{"formula": "TiMnFeGa", "sg": "P-43m, cubic", "xc": "DFT-PBEsol", "formation energy [eV per atom]": -0.4}
{"formula": "Li3AcSb2", "sg": "P-3m1, trigonal", "xc": "DFT-r2SCAN", "formation energy [eV per atom]": -1.0}